Simulation summary

Q: What does r²SCAN give for an O atom (bonded to 2 Ga and 2 Zn; 3.70 Å from the defect) at an O vacancy holding one H (charge +1; as H on metal; the missing O was bonded to 2 In, 1 Ga and 1 Zn; nearest metals Ga at 1.8 Å, Zn at 2.2 Å, In at 2.6 Å, In at 2.8 Å and Ga at 3.3 Å) in amorphous InGaZnO4 (cooled at 270 K/ps) (remark: such values missed their lab check; a learned potential made the glass)?
A: The ¹⁷O quadrupolar coupling constant C_Q is 2.67 MHz and the electric-field-gradient (EFG) asymmetry η is 0.70.

Task: estimate the r²SCAN result for an O atom (bonded to 3 In; 3.95 Å from the defect) at interstitial H (charge +1; as a hydroxyl; nearest metals In at 2.4 Å, In at 2.5 Å, In at 2.6 Å, Ga at 3.1 Å and In at 3.1 Å) in amorphous In-Ga-Zn oxide (In:Ga:Zn = 3:1:1) (remark: such values missed their lab check; a learned potential made the glass).
Answer: ¹⁷O quadrupolar coupling constant C_Q 4.32 MHz and electric-field-gradient (EFG) asymmetry η 0.58